DFT results

## AlN (P6<sub>3</sub>mc, #186), ordered substitutional alloy with Ga occupying 1/8 of the Al sites, hexagonal wurtzite, P3m1-symmetric Al<sub>7</sub>GaN<sub>8</sub> cell with no net charge, shear deformation in the (10-10)[-12-10] system, otherwise stress-free
r2SCAN results
remark: not checked against measurements; earlier instabilities weren't tested
ideal shear strength (first peak of the true stress): 20.2 GPa
engineering shear strain at the peak stress: 24.5 %
change in the ideal shear strength from the pure host's: 1.2 %